compound; symmetry; case; theory; remark; result
bond scission of adsorbed SiCl(CH₃)₃ that gives Si(CH₃)₃* and Cl* on ruthenium (0001); -; -; optB88-vdW//rev-vdW-DF2; the same calculation in rev-vdW-DF2 missed its lab check; "activation barrier from the adsorbed reactant 0.63 eV; energy of the transition state relative to the gas-phase reactant -0.15 eV"
thermal ALD of Rh on Rh(111) using RhF₆ followed by AlH₃(N(CH₃)₃); -; doses: 10 Pa for 2 s then 100 Pa for 10 s, with 5 s purges; a mean-field microkinetic model on r²SCAN+rVV10//rev-vdW-DF2 (worse than guessing on published processes); "this model missed its lab check; the slab's lower magnetic state isn't used; no growth of Rh, with solid AlF3 favoured; that may be false, as this functional puts deposition too far uphill; the co-reactant alone keeps depositing its own metal; not yet steady"; net Rh growth per cycle (400 °C) 0.00 atoms/nm²
gaseous PO2Br; -; name: bromodioxophosphorus; ωB97M-V//ωB97X-D3(BJ); not checked against measurements; "vertical ionization energy 11.98 eV; adiabatic ionization energy 11.77 eV; vertical electron affinity 0.79 eV; adiabatic electron affinity 2.24 eV; anion vertical detachment energy 3.52 eV"
Ti–O bond cleavage in Ti(OH)₃-OTi(OH)₃ (a cluster model of TiO₂) by HF together with H₃O⁺ in aqueous solution; -; 1 M pre-complexed etchant, +3 explicit H2O, new metal-ligand bond forms first; r²SCAN-D4/SMD//B3LYP-D4; "this method missed its lab check; includes the metal's uptake of water; the metal may hold too few waters; forms with a further bridge, which can be much lower, were left out"; Gibbs energy of the product complex relative to the separated reactants (25 °C) -22.8 kJ/mol
AlH₃Br* ⟶ AlH₃* + Br* at the Al-terminated (110) facet of γ-phase TiAl; -; -; rev-vdW-DF2; -; "Al-Br distance in the transition state (breaking bond) 2.93 Å; magnitude of the transition state's imaginary frequency (rigid slab) 53 cm-1; net Bader charge on the adsorbate in the transition state -1.91 e; zero-point correction to the forward barrier -0.03 eV"
thermal ALD of RuSi on Ru/Si-terminated CsCl-type RuSi(110) from Ru(acac)3, then SiH3N(CH3)2; -; doses: 10 Pa for 2 s then 100 Pa for 10 s, with 5 s purges, acac: acetylacetonate; a mean-field microkinetic model on optB88-vdW//rev-vdW-DF2 (worse than guessing on published processes); "this model missed its lab check; the model has no sink for the precursor's carbon, so any that stays limits growth; saturation is unsure, as dense layers rebuild the surface; no growth of RuSi, with solid SiO2 favoured; that may be false, as this functional puts deposition too far uphill"; "net Ru growth per cycle (100 °C) 0.00 atoms/nm²; net Si growth per cycle (100 °C) 0.00 atoms/nm²; net Ru growth per cycle (200 °C) 0.00 atoms/nm²; net Si growth per cycle (200 °C) 0.00 atoms/nm²; net Ru growth per cycle (300 °C) 0.00 atoms/nm²; net Si growth per cycle (300 °C) 0.00 atoms/nm²"
benzene adsorbed on bare Mo(110); -; 0.89 intact molecules per nm²; vdW-DF2; -; shortest bond from adsorbate C to surface Mo 2.35 Å
dissociation of adsorbed Ir(CF₃C(O)CC(CF₃)O) into Ir* and CF₃C(O)CC(CF₃)O* on Ir(111); -; -; RPBE//rev-vdW-DF2; this method puts whole depositions too far uphill; reaction energy (each species adsorbed separately) 0.12 eV
bare (110) face of tungsten; -; "dicarbonyl(methylcyclopentadienyl)(nitrosyl)molybdenum adsorbed on a full inhibitor layer of acetylacetone (enol) (bound by Hacac → C5H7O2* + ½ H2; 2.7 per nm²), A = 1.48 nm² per cell"; r²SCAN+rVV10; -; "shortest distance from the molecule's H to an inhibitor's O 2.55 Å; height of the precursor's Mo above the undisturbed layer's top heavy atom 3.1 Å; net Bader charge of the adsorbed molecule -0.01 e"
amorphous SiO₂ with 4.1 OH/nm²; -; "reaction O-H* + Ru(EtCp)2 → O-Ru(EtCp)* + EtCpH (Ru(EtCp)2 = bis(ethylcyclopentadienyl)ruthenium) at a full inhibitor layer of butyltrihydroxysilane (bound by Si(nBu)(OH)3 + H* → SiC4H11O2* + H2O; 2.8 per nm²), less one molecule per cell,, A = 1.45 nm² per cell"; r²SCAN+rVV10; "not checked against measurements; one patch of a glass that a learned potential made; the separated products may be too high; the slab has a lower form"; reaction energy (from the separated reactants to the separated products) 1.40 eV
CdF₂(111) facet; -; reaction Cd* + 2 F* + CH3COOH(g) → Cd vacancy + CdF(CH3COO)(g) + HF(g) at a top Cd atom (originally bonded to 7 F), surface area of 1.50 nm² per cell; HSE06-D3(BJ)//r²SCAN+rVV10; r2SCAN+rVV10 missed its lab check on which materials etch; overall reaction energy per atom removed 3.88 eV
hydroxylated monoclinic HfO2(-111), with 2.3 terminal OH and 2.3 bridging OH per nm²; -; "C atom (in C6H17HfN2; bonded to 2 H, N and C; one of 2 alike) of the adsorbed product of the step O-Hf(NEtMe)3* → O-HfH(NEtMe)2* + MeN=CHMe (earlier: Hf(NEtMe)4 binds at O-H and loses NEtMe as HNEtMe), coverage 0.76 per nm²"; HSE06 ΔSCF on r²SCAN+rVV10 geometries; "its lab check passed, but had no case like this; the product may have lower forms"; core-level C 1s binding energy (from the vacuum level of the adsorbate-free surface, calibrated to one measured line) 290.70 eV
CHNH* → CH* + NH* on the Si-terminated ZrSi₂(021) surface (c < a < b); -; -; harmonic transition-state theory on RPBE//rev-vdW-DF2; -; "log10 of the forward rate constant in s⁻¹ (200 °C) 3.4; log10 of the forward rate constant in s⁻¹ (300 °C) 5.1; log10 of the forward rate constant in s⁻¹ (400 °C) 6.2; log10 of the backward rate constant in s⁻¹ (300 °C, per site at unit coverages) -4.7"
L12 Zr₃Al; -; relaxed using the r2SCAN functional; HSE; -; mean Fermi velocity 4.68 ×10⁵ m/s
interstitial H in a non-crystalline In-Ga-Zn mixed oxide (In:Ga:Zn = 10:1:1 by moles of metal); -; charge state +1, H forms a hydroxyl on an O with three In neighbours (2.15, 2.16, 2.33 Å), nearest other O 2.6 Å from H; r²SCAN; "a learned potential made the glass; this method's wavenumbers just missed their lab check"; "harmonic O-H stretch wavenumber 3703 cm-1; O-H bond length 0.968 Å; Bader charge of H 0.60 e"
cubic BN; F4̄3m; Na dopant on a B site (Na_B); DD-RSH-CAM; -; "transition level above valence band (-1/-2) 2.79 eV; transition level below conduction band (-1/-2) 3.75 eV"
diamond cubic Si; -; vacancy-H pair (V_Si–Hᵢ), lowest-energy structure taken separately for each charge; HSE; it may have changed its form; "change in formation energy at -2% biaxial strain in the (001) plane in the most favourable orientation (charge +1, Fermi level at the valence band top) -349 meV; change in formation energy at -1% strain under uniaxial stress along [110] in the most favourable orientation (charge +1, Fermi level at the valence band top) -89 meV"
gaseous ZnMe(CH2tBu); -; name: methyl(neopentyl)zinc; ωB97M-V//ωB97X-D3(BJ); -; vertical ionization energy 8.88 eV
the reaction COOH* → CO2* + H* on Co/Si-terminated CoSi2(110); -; -; r²SCAN+rVV10//rev-vdW-DF2; the same calculation in rev-vdW-DF2 missed its lab check; activation barrier from the adsorbed reactant 1.02 eV
rocksalt TiC; -; N interstitial defect (Nᵢ), minimum-energy geometry along the jump path; r²SCAN; "a rival form or path lies close; not checked against measurements"; "lowest principal value of the elastic dipole (positive if it expands the crystal) 3.3 eV; middle principal value of the elastic dipole (positive if it expands the crystal) 3.3 eV; highest principal value of the elastic dipole (positive if it expands the crystal) 24.3 eV"
hexagonal Ti₅Si₃; P6₃/mcm; Ta interstitial defect (Taᵢ); PBEsol on r²SCAN geometries; "not checked against measurements; it pushes an atom of Ti off its site"; solution energy (against bulk Ta) 2.76 eV
Ta(NMe2)5 adsorbed on amorphous Al2O3 with 7.2 OH per nm²; -; coverage 0.45 per nm², intact; ωB97M-V//r²SCAN+rVV10; "not checked against measurements; partly dissociated, with a bond stretched by over 18%; one small patch, and a learned potential made the glass; the surface is metastable, as it has a lower form; at best metastable, as a reacted form is lower in r2SCAN+rVV10; a bond of the surface opens"; adsorption energy (negative if bound) -1.78 eV
dissociation of an isolated GeFBr molecule into GeBr and F⁻ upon capture of a free electron; -; -; r²SCAN-D4//ωB97X-D3(BJ); not checked against measurements; thermochemical threshold energy at 0 K 2.10 eV
two-layer WSe₂/WSSe heterostack (bottom to top: WSe₂, then Se-W-S, on sites AbA CaC); -; registry given bottom first, anions in caps, strained to a shared lattice constant a; HSE06 on r²SCAN+rVV10 geometries; not checked against measurements; calculated band gap 1.85 eV
TiN(111)/monoclinic HfO₂(001)/TiN(111) capacitor; -; "Ti atom (bonded to 1 O at 2.00 Å and 3 N at 2.01 to 2.09 Å; in the electrode's outer plane) in a stack"; r²SCAN ΔSCF; "atoms' shifts narrowly missed their lab check; one small model of the interface"; "core-level Ti 2p3/2 binding energy (from the Fermi level, calibrated to one measured line) 454.55 eV; core-level Ti 2p binding-energy shift (relative to the mean line inside the electrode) -0.66 eV"
amorphous InGaZnO₄ with 6.9 OH groups/nm²; -; Al atom (bonded to 2 C and Cl, and to O of the surface) of intact adsorbed AlMe2Cl, at a coverage of 0.86/nm²; r²SCAN ΔSCF on r²SCAN+rVV10 geometries; "not checked against measurements; one small patch, and a learned potential made the glass; the surface is metastable, as it has a lower form; a bond of the surface opens"; "core-level Al 2p3/2 binding-energy shift (relative to Al bonded to 2 C and Cl in gaseous AlMe2Cl) -2.14 eV; initial-state part of the Al 2p3/2 shift (relative to Al bonded to 2 C and Cl in gaseous AlMe2Cl) -0.96 eV; final-state (screening) part of the Al 2p3/2 shift (relative to Al bonded to 2 C and Cl in gaseous AlMe2Cl) -1.18 eV"
cubic Y₂O₃; -; C dopant on an O site (C_O), chemical potentials referenced to the elemental phases; rev-vdW-DF2 with HSE06 band edges; not checked against measurements; "formation energy with Fermi level in mid gap 9.09 eV; most stable charge with Fermi level in mid gap 2 e"
polar orthorhombic (Pca21) ZrO2 with Y on 6.25% of the cation sites, Si on 3.12% of the cation sites and compensating vacancies on 1.56% of the O sites; -; stress-free, one quasi-random Zr29Y2SiO63 cell, single domain, axis 1 the long one and 3 along the polarization as counted from fluorite; HSE; not checked against measurements; "piezoelectric constant e31 -0.91 C/m²; piezoelectric constant e32 -1.07 C/m²; piezoelectric constant e15 -0.03 C/m²; piezoelectric constant e24 0.69 C/m²"
aqueous conversion of [In(NO3)(OH)(H2O)4]⁺ (octahedral, singlet, ligand bound by 1 O) to [In(NO3)(OH)(H2O)3]⁺ (octahedral, singlet, ligand bound by 2 O); -; "balanced by liquid water; ligand, in any protonation state: nitrate"; LC-ωPBE-D3(BJ)/SMD//B3LYP-D4 with no outer waters; not checked against measurements; standard Gibbs energy change at 25 °C 4.1 kJ/mol
zincblende GaAs; F4̄3m; Ag dopant on a Ga site (Ag_Ga), chemical potentials referenced to the elemental phases; rev-vdW-DF2 with HSE06 band edges; not checked against measurements; "formation energy with Fermi level in mid gap 2.18 eV; most stable charge with Fermi level in mid gap -2 e"
an isolated pair of neutral Nb and Ir atoms; -; lowest electronic state found, spin-unrestricted; scalar-relativistic r²SCAN; -; "expectation value of S² (0.8 Å apart) 2.15; expectation value of S² (0.9 Å apart) 2.03; expectation value of S² (1 Å apart) 2.03; expectation value of S² (1.1 Å apart) 2.02; expectation value of S² (1.2 Å apart) 1.02; expectation value of S² (1.3 Å apart) 2.00"
strontium-doped Hf₀.₂₅Zr₀.₇₅O₂ in the polar Pca2_1 phase, Sr on 3.12% of cation sites with compensating V_O on 1.56% of O sites; -; stress-free, one Zr₂₄Hf₇SrO₆₃ SQS, monodomain, 1 = long axis, 3 = polarization direction with fluorite as the nonpolar reference; GGA-PBEsol; not checked against measurements; "elastic constant C11 354 GPa; elastic constant C22 357 GPa; elastic constant C33 353 GPa; elastic constant C23 120 GPa; elastic constant C13 112 GPa; elastic constant C12 140 GPa"